First-principles data

formula  system  theory  remark  maximum total ionisation cross section by electron impact [Å²]
gaseous BaCl  name: barium monochloride  binary-encounter-Bethe (BEB) theory on Hartree-Fock orbitals with an ωB97M-V threshold  this method missed its lab check; too low, as an outer core shell is left out  10.1